gas-phase reaction RhF6 → RhF5 + F by a collision-limit estimate on CCSD(T)//PBE0-D3(BJ) with Lindemann falloff (remark: not checked against measurements; the program warned about an electronic state) -> log10(k$_{max}$ / s⁻¹) at 300 °C in 100 Pa N$_{2}$, with k$_{max}$ an upper bound on the rate constant 0.7